Calculated properties

Ti2Ni4CdGa (P4/mmm), Al substituting for Ga, 1 in 4
functional: r2SCAN
lattice constant a: 4.210 angstrom
c: 5.972 angstrom
doped-site bond distance d_avg, averaged over the 8 nearest neighbours: 2.519 angstrom
ΔV_atom/V_atom: -0.027 %

ScZrP2 (#166), Ti at the Zr position, substitution level 1/7
functional: r2SCAN
lattice constant a: 3.724 angstrom
c: 18.36 angstrom
doped-site bond distance d_avg, averaged over the 6 nearest neighbours: 2.574 angstrom
ΔV_atom/V_atom: -1.129 %

tetragonal PbTiO3 (P4mm), Sn substituting for Pb, 1 in 8
functional: r2SCAN
lattice constant a: 3.833 angstrom
c: 4.528 angstrom
doped-site bond distance d_avg, averaged over the 8 nearest neighbours: 2.611 angstrom
ΔV_atom/V_atom: 0.451 %

MnFeCo3Ni3 (#47), vanadium at the Mn position, substitution level 1/4
functional: r2SCAN
remark: doubtful
lattice constant a: 3.488 angstrom
b-axis length: 3.619 angstrom
c: 7.046 angstrom
doped-site bond distance d_avg, averaged over the 12 nearest neighbours: 2.511 angstrom
ΔV_atom/V_atom: -0.603 %

Mn2IrSi (#216), As at the Si position, substitution level 1/8
functional: PBEsol
lattice constant a: 5.777 angstrom
doped-site bond distance d_avg, averaged over the 8 nearest neighbours: 2.516 angstrom
ΔV_atom/V_atom: 0.769 %

fcc platinum
functional: r2SCAN
lattice constant a: 3.944 angstrom
crystal density: 21.13 g/cm³
mean nearest-neighbor separation: 2.788 angstrom
mean Pt–neighbor distance (12 nearest neighbors): 2.788 angstrom
experiment: a = 3.924 Å (cubic), density 21.4 g/cm³ (cubic)

Au13Cu3 (#38)
functional: r2SCAN
lattice constant a: 7.732 angstrom
b-axis length: 8.230 angstrom
c: 8.326 angstrom

In2SbSe (#12)
functional: PBEsol
lattice constant a: 5.938 angstrom
b-axis length: 5.943 angstrom
c: 5.859 angstrom
crystal density: 6.913 g/cm³
mean nearest-neighbor separation: 2.930 angstrom
mean Sb–neighbor distance (6 nearest neighbors): 2.957 angstrom

cubic antiperovskite Ca3GeO (#221), As at the O position, substitution level 1/7
functional: r2SCAN
lattice constant a: 4.818 angstrom
doped-site bond distance d_avg, averaged over the 6 nearest neighbours: 2.613 angstrom
ΔV_atom/V_atom: 6.686 %

Ca4Mg3 (#139)
functional: r2SCAN
lattice constant a: 3.852 angstrom
c: 31.50 angstrom
crystal density: 1.658 g/cm³
mean nearest-neighbor separation: 3.350 angstrom
mean Mg–neighbor distance (12 nearest neighbors): 3.498 angstrom

Cu2Al2S3Te (#5), P at the S position (site 1 of 2), substitution level 1/12
functional: r2SCAN
lattice constant a: 12.18 angstrom
b-axis length: 5.446 angstrom
c: 5.474 angstrom
doped-site bond distance d_avg, averaged over the 4 nearest neighbours: 2.273 angstrom
ΔV_atom/V_atom: 0.254 %

2H-niobium disulfide (#194), Ca at the Nb position, substitution level 1/8
functional: r2SCAN+D3(BJ)
lattice constant a: 3.399 angstrom
c: 11.80 angstrom
doped-site bond distance d_avg, averaged over the 6 nearest neighbours: 2.651 angstrom
ΔV_atom/V_atom: 2.864 %

mullite-type Bi2Al4O9, Zn at the Al position (6-fold site), substitution level 1/8
functional: r2SCAN
lattice constant a: 7.761 angstrom
b-axis length: 8.218 angstrom
c: 5.734 angstrom
doped-site bond distance d_avg, averaged over the 6 nearest neighbours: 2.044 angstrom
ΔV_atom/V_atom: 2.109 %

Ag2BiInS4 (#31)
functional: r2SCAN
lattice constant a: 9.188 angstrom
b-axis length: 6.858 angstrom
c: 6.538 angstrom

barium manganite (#160), N at the O position (site 3 of 3), substitution level 1/18
functional: r2SCAN
remark: doubtful
lattice constant a: 5.677 angstrom
c: 20.91 angstrom
doped-site bond distance d_avg, averaged over the 2 nearest neighbours: 1.859 angstrom
ΔV_atom/V_atom: 0.531 %

SiSn (#10)
functional: PBEsol
lattice constant a: 7.386 angstrom
b-axis length: 4.182 angstrom
c: 10.41 angstrom

In6TeO12 (#148), S at the O position (2-fold site), 4.17% S doping
functional: r2SCAN
lattice constant a: 9.673 angstrom
c: 9.129 angstrom
mean distance between the dopant and the closest atom: 2.373 angstrom
ΔV_atom/V_atom: 3.189 %

Zr2RuGa8 (#123), Cd at the Ga position (site 2 of 3), substitution level 1/32
functional: r2SCAN
lattice constant a: 4.165 angstrom
c: 10.81 angstrom
doped-site bond distance d_avg, averaged over the 12 nearest neighbours: 2.958 angstrom
ΔV_atom/V_atom: 0.562 %

Ag3Ga2AlSe6 (I-4), Sn substituting for Ga (site 2 of 3), 1 in 4
functional: r2SCAN
lattice constant a: 6.032 angstrom
c: 33.87 angstrom
doped-site bond distance d_avg, averaged over the 4 nearest neighbours: 2.709 angstrom
ΔV_atom/V_atom: 3.557 %

TiMoSeTe3 (#2)
functional: r2SCAN+rVV10
lattice constant a: 3.559 angstrom
b-axis length: 6.250 angstrom
c: 13.53 angstrom

Ta4Nb5 (#164)
functional: r2SCAN
lattice constant a: 4.677 angstrom
c: 8.558 angstrom
crystal density: 12.17 g/cm³
mean nearest-neighbor separation: 2.838 angstrom
min. internuclear distance: 2.835 angstrom

HfW2MoSi8 (#69), Al at the Si position (next to 1 Mo, 5 Si and 4 W), substitution level 1/16
functional: r2SCAN
lattice constant a: 6.475 angstrom
b-axis length: 6.488 angstrom
c: 16.08 angstrom
doped-site bond distance d_avg, averaged over the 10 nearest neighbours: 2.665 angstrom
ΔV_atom/V_atom: 0.759 %

Ga2AlB2As5 (#8), Ge at the B position (site 1 of 2), substitution level 1/12
functional: r2SCAN
lattice constant a: 19.79 angstrom
b-axis length: 3.802 angstrom
c: 5.290 angstrom
doped-site bond distance d_avg, averaged over the 4 nearest neighbours: 2.464 angstrom
ΔV_atom/V_atom: 1.729 %

K2Ag2ZrTe4 (#21)
functional: r2SCAN
lattice constant a: 6.470 angstrom
b-axis length: 14.75 angstrom
c: 6.460 angstrom